formula	system	functional	remark	E_seg relative to the most stable site in bulk Ir, averaged per solute atom (negative if bound) [eV]
C segregated to the Σ75 (3 -4 0)/(2 -11 10) asymmetric grain boundary (52.2°) in fcc Ir	lowest configuration found in the search, areal density 5.41 solute atoms/nm²	PBEsol	not checked against measurements; the solute changed the boundary's structure	-1.69